CrB-type ScSi in Cmcm by r2SCAN+rVV10//rev-vdW-DF2 (remark: counts from a magnetic state of an element, which rev-vdW-DF2 finds nonmagnetic) -> ΔE_f -0.90 eV/atom
Sb-doped Ge (Fd-3m, 8.1×10²⁰ cm⁻³, 1.85 at.% substitutional Sb), periodically repeated neutral dopants, lattice constants fixed at the undoped r2SCAN values, no SOC, L-point conduction band edge by TASK on r2SCAN geometries (remark: not checked against measurements) -> energy shift of the top of the valence band on doping, with the cores of the host atoms lined up -0.064 eV, unfolded weight at the valence band edge E_v 99 %, projection of the VBM state onto Sb 2.6 %, doping-induced conduction band edge shift (aligned at the host cores) -0.074 eV, Bloch character retained by the conduction band edge 99 %, fraction of the conduction band edge state on antimony 3.4 %
single Rh atom on freestanding 1H-MoSe2 monolayer with an Se divacancy formed by removing the top and bottom Se atoms of one column by HSE06+rVV10 on r2SCAN+rVV10 geometries (remark: the same calculation in r2SCAN+rVV10 missed its lab check; the saddle is unconfirmed) -> transition-state energy relative to the isolated atom, for passage through the sheet -2.89 eV, energy at the through-sheet saddle point with respect to an adatom on the defect-free sheet -0.47 eV
amorphous In-Ga-Zn-O (In:Ga:Zn = 4:2:3), Ga atom (bonded to 4 O; 2.86 Å from the defect) at interstitial H (charge -1; as H on metal; nearest metals In at 1.9 Å, In at 1.9 Å, Ga at 2.8 Å, Ga at 2.9 Å and In at 3.2 Å) by HSE06 on r2SCAN geometries (remark: such values missed their lab check; a learned potential made the glass; usually not the lowest form at this charge) -> ⁷¹Ga C_Q -16.9 MHz
adsorbed CH3C(C)C(CH2)CH3 on Ru(0001) by rev-vdW-DF2 -> net Bader charge of the adsorbate -0.72 e, work-function difference between the surface with and without the adsorbate, one adsorbate per 1.02 nm² -0.77 eV, wavenumber of the stiffest harmonic adsorbate mode 3011 1/cm
NiAs-type IrSn in P63/mmc, no. 194 by TASK (remark: not checked against measurements) -> Fermi surface area (both spin channels included) 27.4 Å⁻², Fermi velocity averaged over the Fermi surface 10.1 ×10⁵ m/s, g(E_F), electronic density of states per atom at the Fermi level 0.342 states/(eV atom)
Ca and Si co-doped wurtzite Al0.67Sc0.33N (4.17% and 4.17% of cation sites, respectively), σ = 0, single SQS configuration, Al28Sc16Si2Ca2N48 by r2SCAN+rVV10 -> average Born effective charge of Ca perpendicular to the c axis 2.18 e, mean Z*_zz of Ca (z ∥ c) 2.09 e, average Born effective charge of N perpendicular to the c axis -2.76 e, mean Z*_zz of N (z ∥ c) -2.92 e
amorphous SiO2 surface bearing 4.1 OH groups per nm², Mo(CO)6 adsorbed on a full inhibitor layer of 1,2,4-triazole (bound by triazole + OH* → C2H2N3* + H2O; 3.4 per nm²), cell footprint 1.45 nm² by optB88-vdW//r2SCAN+rVV10 (remark: not checked against measurements; one patch of a glass that a learned potential made; the slab has a lower form) -> E_ads of the molecule (negative = bound) -0.75 eV
MoF4(a) → MoF3(a) + F(a) on the Si-terminated (112) face of the tetragonal polymorph of MoSi2 by harmonic transition-state theory on optB88-vdW//rev-vdW-DF2 (remark: the same calculation in rev-vdW-DF2 missed its lab check on barriers; the saddle is mainly another motion than the bond's breaking) -> base-10 logarithm of the forward reaction rate constant in s⁻¹ at 200 °C 11.3, base-10 logarithm of the forward reaction rate constant in s⁻¹ at 300 °C 11.5, base-10 logarithm of the forward reaction rate constant in s⁻¹ at 400 °C 11.6, log10 of the reverse reaction rate per site in s⁻¹ at unit coverages and 300 °C 3.2
tetragonal P4mm BaTiO3(001) slab between two Co-terminated CoAl(001) contacts held at the same potential, 16 cation planes thick, ending in TiO2 below and BaO above, CsCl-type CoAl strained to fit the film, abrupt single-domain model, polarized toward the top interface, at the interface that the polarization points away from by r2SCAN+rVV10 (remark: not checked against measurements) -> interlayer spacing between the last cation layer of the film and the first electrode layer 1.95 angstrom, buckling of the interfacial electrode plane 0.00 angstrom, σ_Bader (electrode half next to the interface) 1.69 e/nm², average atoms-in-molecules (AIM) charge q(O) of the film's outermost oxygen -1.21 e, maximum height of the film's O atoms above its outermost cation plane 0.08 angstrom
gaseous TaEtCl3, name: trichloro(ethyl)tantalum by ωB97X-D3(BJ) -> θ_max(Cl–Ta–Cl) 128 deg
gas-phase dissociation Si(OtBu)3 → Si(OtBu)2 + OtBu by B2GP-PLYP-D3(BJ)//ωB97X-D3(BJ) (remark: not checked against measurements) -> D_0 3.05 eV
Ca and Zr co-doped wurtzite AlN (8.33% and 8.33% of cation sites, respectively), (0001) epitaxial film, 0% biaxial strain, alloy modeled by one Al40Ca4Zr4N48 SQS by GGA-PBEsol (remark: the same calculation in HSE06 missed its lab check) -> computed band gap (counting any defect levels) 2.27 eV
dissociation of adsorbed TaF3 into TaF2* and F* on Al-terminated Al3Ta(110) by rev-vdW-DF2 (remark: this method puts whole depositions too far uphill) -> ΔE of reaction with adsorbates at infinite separation 0.27 eV
amorphous HfO2 surface bearing 6.7 OH groups per nm², reaction O-H* + HfCp(NMe2)3 → O-Hf(C5H5)(NMe2)2* + HNMe2 (HfCp(NMe2)3 = (cyclopentadienyl)tris(dimethylamido)hafnium) at a full inhibitor layer of bis(dimethylamino)dimethylsilane (bound by SiMe2(NMe2)2 + H* → SiC4H12N* + C2H7N; 1.7 per nm²), cell footprint 1.19 nm² by optB88-vdW//r2SCAN+rVV10 (remark: not checked against measurements; one patch of a glass that a learned potential made) -> transition-state energy referenced to the reactants at infinite separation 1.03 eV, activation energy from the adsorbed state 2.04 eV, change in transition-state energy on inhibition, inhibited minus uninhibited, most favourable site on each surface 2.77 eV
gas-phase reaction BiH2(NiPr2) → BiH2(NHiPr) + propene by transition-state theory on PBE0-D3(BJ) (remark: not checked against measurements) -> log10 of the first-order rate coefficient at the high-pressure limit, in s⁻¹, at 200 °C -13.1, log10 of the first-order rate coefficient at the high-pressure limit, in s⁻¹, at 300 °C -8.4, log10 of the first-order rate coefficient at the high-pressure limit, in s⁻¹, at 400 °C -5.1
bare W(110), reaction MoCl5 → MoCl4* + Cl* at a full inhibitor layer of acetylacetone (enol) (bound by Hacac → C5H7O2* + ½ H2; 2.7 per nm²), 1.48 nm² cell by r2SCAN+rVV10 (remark: an unconfirmed saddle; other bonds change too; the inhibitors move aside, over an unknown barrier) -> QTAIM charge of the reacting Mo atom at the transition state 1.46 e, QTAIM charge of the reacting Cl atom at the transition state -0.62 e
monoclinic zirconia in P21/c, no. 14, Cr_Zr, spin state with total moment 3 μB for defect charge -1 and 4 μB for defect charge -2 by HSE06 + one-dimensional multiphonon theory (remark: one vibration describes it poorly; such values missed their lab check badly, and real capture can be far faster) -> direct multiphonon electron capture cross-section at 300 K, charge state -1 8.8e-18 cm², direct multiphonon electron capture cross-section at 150 K, charge state -1 2e-18 cm², direct multiphonon electron capture cross-section at 450 K, charge state -1 1.8e-17 cm², electron trapping coefficient at 300 K via direct multiphonon emission, trap charge state -1 prior to capture 5.9e-11 cm³/s, local Arrhenius activation energy of the electron-capture cross-section σ_n at about 300 K, trap charge -1 before capture 0.05 eV
polar orthorhombic (Pca21) ZrO2 with Ga on 6.25% of the cation sites and compensating vacancies on 1.56% of the O sites, (111) film at -1% biaxial strain, one quasi-random Zr30Ga2O63 cell by GGA-PBEsol (remark: not checked against measurements; the polar phase is strongly distorted) -> a-axis length 5.238 angstrom, unit-cell parameter b 5.034 angstrom, lattice parameter c 5.060 angstrom
zinc-blende gallium arsenide, Co_i by DD-RSH-CAM (remark: a lower state may be missing; a charge may not be stable; a further charge may be stable; this method missed its lab check) -> q_max (stable charge states) 2 e
K adatom on a freestanding GaS monolayer by rev-vdW-DF2 (remark: a carrier spreads over the cell; not checked against measurements) -> formation enthalpy of the neutral defect with respect to bcc K -0.52 eV
InGaZnO4 with an amorphous structure, Zn atom (neighbours O at 1.96, 1.96, 2.08 and 2.20 Å; H at 1.75 Å; nearest metal Ga at 2.84 Å; 1.75 Å from the defect) at an O vacancy holding two H (charge +1; as two H on metals; the missing O was bonded to 1 Ga and 2 Zn; nearest metals Zn at 1.7 Å, Zn at 2.6 Å, Ga at 3.5 Å, Zn at 3.5 Å and Zn at 3.5 Å) by LAK on r2SCAN geometries (remark: a learned potential made the glass; the isotropic part lacks core polarization; this form is never the stable one in HSE06) -> Fermi contact term a_iso for ⁶⁷Zn 26.9 MHz, ⁶⁷Zn hyperfine tensor eigenvalue closest to zero 13.2 MHz, ⁶⁷Zn hyperfine tensor eigenvalue of second-largest magnitude 24.8 MHz, principal ⁶⁷Zn hyperfine coupling constant of largest magnitude 42.7 MHz
amorphous In-Ga-Zn-O (In:Ga:Zn = 1:1:4), Ga atom (with a share of the trapped electrons; neighbours O at 1.86, 1.88 and 1.93 Å; nearest metal Zn at 2.65 Å; 1.47 Å from the defect) at an O vacancy (charge 0; the missing O was bonded to 1 Ga and 2 Zn; nearest metals Ga at 1.5 Å, Zn at 1.7 Å, Zn at 1.7 Å, Zn at 3.4 Å and Zn at 3.4 Å) by r²SCAN (remark: a learned potential made the glass) -> s-electron gain inside the atomic sphere vs. the same atom with no defect 0.07
anatase (titanium dioxide), C_O by r2SCAN with HSE06 band edges -> zero-phonon line (ZPL) for hole capture at q = -2 2.65 eV, E_rel (h⁺ capture at q = -2) 0.72 eV, ⟨ħω⟩ (h⁺ capture, initial q = -2) 75 meV, Huang–Rhys factor (lower bound) for hole capture in the -2 charge state 9.6, classical hole capture barrier from the configuration coordinate diagram (initial charge -2) 1.29 eV, FWHM at 300 K of the luminescence from hole capture by a centre of charge -2 0.58 eV